First-principles data

Calculations on the gas-phase reaction MoCl2(OiPr)3 → MoCl(OiPr)3 + Cl with PBE0-D3(BJ) yield a Mo-Cl distance to the leaving ligand in the reactant of 2.404 Å, a total Wiberg-Mayer bond order to the leaving ligand of 0.61, a relaxed force constant of the bond that breaks of 137 N/m, a Bader charge on the leaving ligand in the reactant of -0.61 e and an electronic dissociation energy to unrelaxed fragments of 409 kJ/mol.